First-principles data

* bare RuAl(110) surface, ordered monolayer of the carboxylic acid C12H25NO2 (R-COOH → RCOO* + ½ H2, R = 11-aminoundecyl), 3.19 molecules/nm², 2 per cell: BEEF-vdW on rev-vdW-DF2 geometries (remark: not checked against measurements; r2SCAN+rVV10's magnetism here may be an artefact) energy change per molecule on reaction of the gas with the uncoated surface (negative if energy is released) -1.74 eV, Φ_bare 4.91 eV
* a-InZnO (In:Zn = 1:2), Zn atom (bonded to 4 O; 3.81 Å from the defect) at an O vacancy (charge 0; the missing O was bonded to 4 Zn; nearest metals Zn at 1.4 Å, Zn at 1.6 Å, Zn at 1.7 Å, Zn at 2.3 Å and Zn at 3.1 Å): LAK on r2SCAN geometries (remark: such values missed their lab check; a learned potential made the glass) ⁶⁷Zn quadrupolar coupling constant C_Q 12.8 MHz